A neutral Al vacancy defect (Vac$_\text{Al}$) in AlNi$_{2}$Nb in P6$_{3}$/mmc (32-atom cell, from the pure elements) was studied in MACE-MPA-0 (machine-learned potential), where its defect formation enthalpy ΔH$_{f}$ equals 3.02 eV.

The (110) face of Au$_{4}$TiMg in P4/mmm (9.6 Å film) was studied in optB86b-vdW, where its calculated band gap equals 0.00 eV.

The (101) face of Ni$_{2}$Sc$_{3}$Mg in P4/mmm (9.1 Å film) was studied in LDA, where its work function Φ equals 3.84 eV.

The (100) face of ScGeTe in P4/nmm (5.7 Å film) was studied in PBEsol, where its work function Φ equals 4.21 eV.

Cs2CuAgO2 in Fmmm was studied in MACE-MPA-0 (machine-learned potential), where its isotropic aggregate V$_{S}$ equals 1.182 km/s and its Debye temperature (elastic) equals 132.4 K.

In at the Al position (In$_\text{Al}$) in AlPd$_{3}$Sc$_{2}$ in P-3m1 (1 in 8) was studied in HSE12s, where its DOS within ~0.4 eV of E$_{F}$ equals 0.437 states/eV per atom.

Ga$_{2}$AlCuIr$_{4}$ in Amm2 was studied in HSE06, where its ΔH$_{f}$ equals -0.60 eV per atom.

The (010) face of LaSeO$_{3}$F in P-1 (13.4 Å film) was studied in r²SCAN, where its ionisation energy equals 5.59 eV.

Al$_{3}$Ga$_{2}$In$_{2}$N$_{7}$ in R3m was studied in HSE06, where its ΔH$_{f}$ equals -0.68 eV per atom.

Within r2SCAN+SOC, As at the Si position (As$_\text{Si}$) (site 3 of 5) in Mo$_{2}$W$_{3}$Si$_{10}$ in I4/mmm (5% As) is found to have a DOS within ~0.4 eV of E$_{F}$ of 0.145 states/eV per atom.

The (100) face of BiLuO$_{3}$ in Pnma (12.2 Å film) was studied in HSE06, where its surface energy equals 0.86 J m⁻².

Sc$_{3}$Y$_{2}$ in I4/mmm was studied in PBEsol, where its wavenumber of the lowest-lying optical phonon at the Brillouin zone centre (negative if imaginary) equals 81.71 1/cm.

ErH3O3 in P6_3/m, #176 was studied in HISS (remark: not the ground state), where its magnetization M equals 0.43 Bohr magnetons per atom.

Al$_{3}$NiPt$_{2}$Ti$_{3}$ in P-62m was studied in r²SCAN, where its calculated density equals 8.233 g/cc, its average nearest-neighbor distance equals 2.555 angstrom, its lattice constant a equals 6.994 angstrom, its cell length c equals 3.206 angstrom and its mean Ti–neighbor distance (11 nearest neighbors) equals 2.811 angstrom.

Within LDA, AgCa$_{2}$N in Cmcm is found to have a calculated band gap of 0.00 eV.

Within optB88-vdW, Zr4CN in I41md (remark: doubtful: it includes the strain energy of another functional's geometry) is found to have a ΔH$_{f}$ of -1.05 eV per atom.

The (001) face of VTiO$_{4}$ in Pmma (9.4 Å film) was studied in HISS (remark: doubtful: it includes the strain energy of another functional's geometry), where its surface energy equals 1.74 J m⁻².

Within HSE06, the (100) surface of BaPdSiGe2 in I4mm (6.8 Å film) (remark: doubtful) is found to have a DOS within ~0.2 eV of E$_{F}$ of 0.372 states/eV per atom.

Within r²SCAN, KPF$_{6}$ in R-3 is found to have a calculated band gap of 8.60 eV.

The (001) surface of ThPo2Br2 in C2/m (6.7 Å film) was studied in BEEF-vdW, where its electron affinity (EA) equals 4.36 eV.

Within r2SCAN+rVV10, the (11-20) face of Bi$_{2}$PtNi in P-3m1 (8.5 Å film) is found to have a DOS within ~0.2 eV of E$_{F}$ of 0.528 states/eV per atom.

Within PBEsol, the (100) face of GaAgS$_{2}$ in Pmn2$_{1}$ (3.9 Å film) is found to have a surface energy of 0.27 J m⁻².

The (100) face of PdLaMgSi$_{2}$ in I-4m2 (6.3 Å film) was studied in LDA, where its calculated band gap equals 0.00 eV.

Al$_{3}$GaN$_{2}$P$_{2}$ in P3m1 was studied in PBEsol, where its calculated E$_{LUMO}$ − E$_{HOMO}$ equals 0.000 eV.